Calculated properties

| Formula | Symmetry | Functional | Mean atomic volume [Å^3/atom] |
|---|---|---|---|
| RbScHf2O6 | #38 | r2SCAN | 13.8 |